First-principles data

zircon (ZrSiO₄), copper substituting for silicon by r2SCAN meta-GGA (remark: this charge state isn't settled) → QTAIM charge of the Cu atom with the defect in the +1 charge state 1.49 e
AlSb [F-43m], Cu on Al's site by r²SCAN+rVV10 → QTAIM charge of the Cu atom with the defect in the -1 charge state 0.02 e, QTAIM charge of the Cu atom with the defect in the -2 charge state -0.02 e
rutile (TiO₂), copper substituting for titanium by r2SCAN meta-GGA (remark: this charge state isn't settled) → QTAIM charge of the Cu atom with the defect in the +1 charge state 1.49 e
InAl₃P₄ [#215], interstitial copper, alloy with ordered site occupancies by r2SCAN meta-GGA → QTAIM charge of the Cu atom with the defect in the +1 charge state 0.25 e